Calculated properties

Within transition-state theory on r2SCAN+rVV10 (no better than guessing on published processes), the initial uptake of (2,4-dimethylpentadienyl)(ethylcyclopentadienyl)ruthenium after the inhibitor aniline (100 Pa; a full layer wherever it stays) on bare Ru(0001) versus amorphous SiO2 with 4.1 OH per nm² (precursor at 10 Pa) (remark: this method missed its lab check on sticking probabilities; first steps on ideal surfaces, not a film's selectivity; one patch of a glass that a learned potential made; the slab has a lower form; this approach missed its lab check on selectivity; uptake on Ru(0001) may be too high; uptake on SiO2 is rough) is found to have a log10 of the ratio of the uptake rate on Ru(0001) to that on SiO2 at 250 °C of 7.1 and a log10 of the ratio of the uptake rate on Ru(0001) to that on SiO2 at 350 °C of 5.8.